Calculated properties

Formula; Symmetry; Method; Result
Al2W3N6; P63/mcm; DFT-r2SCAN; bulk modulus 301 GPa
TaSiN3; Pc; DFT-r2SCAN; "density 7.09 g/cm³; energy above competing phases 48 meV/atom; cohesive energy 6.63 eV/atom"
tetragonal AcFe4Al8; I4/mmm, tetragonal; DFT-r2SCAN; formation energy -0.27 eV per atom
orthorhombic Cu2GaO4; Imma, orthorhombic; r2SCAN+U; "density 6.11 g/cm³; energy above competing phases 77 meV/atom"